DFT results

r2SCAN+U predicts that disodium manganese diphosphate in P-1, no. 2 has an average Bader volume of Na of 8.7 Å3, an average Bader volume of Mn of 10.2 Å3, an average Bader volume of P of 2.8 Å3 and an average Bader volume of O of 15.9 Å3.
r2SCAN+rVV10 gives C18H16CoN6O2S2 in P-1, no. 2 an average Bader volume of Co of 9.2 Å3, an average Bader volume of C of 9.1 Å3, an average Bader volume of O of 15.8 Å3, an average Bader volume of N of 13.5 Å3, an average Bader volume of H of 6.0 Å3 and an average Bader volume of S of 31.8 Å3.
r²SCAN gives Ti3WMn2 in P4/mmm an average Bader volume of Ti of 11.1 Å3, an average Bader volume of W of 23.1 Å3 and an average Bader volume of Mn of 18.1 Å3.
r²SCAN gives Cr2RhPt9 in P4/mmm, no. 123 an average Bader volume of Cr of 9.4 Å3, an average Bader volume of Rh of 13.5 Å3 and an average Bader volume of Pt of 16.3 Å3.